Computed values

hexagonal NbTaN₂ in P6̄m2 by GGA-PBE → N(E) within ~0.4 eV of EF 0.092 states/eV per atom
monoclinic Ag₄GeCS₆(010) in Cm, 5.9 Å slab by GGA-PBE → calculated band gap 0.83 eV